DFT results

Cd2ZnS2Se(010) in Cm, #8 (t_film = 8.0 Å) was studied in revPBE, where its electron affinity equals 3.78 eV.

Within DFT (PBEsol), the (0001) surface of ScAu3 in P63/mmc (9.6 Å film) (remark: doubtful) is found to have a density of states within about 0.2 eV of the Fermi level of 0.672 states/eV per atom.

Within DFT (PBE), a zirconium dopant on an aluminum site (Zr_Al) in ordered In1.5Al0.5O3 in R3, #146 (1 in every 4 substituted) is found to have a calculated widest gap near the Fermi level of 1.502 eV and a calculated gap between filled and empty levels of 0.000 eV.

NaMnP(100) in P4/nmm, #129 (t_film = 5.6 Å) was studied in DFT (PBE), where its density of states within about 0.2 eV of the Fermi level equals 0.534 states/eV per atom, its spin polarisation near the Fermi level equals -50.38 % and its largest spin moment on one atom equals 2.588 μB.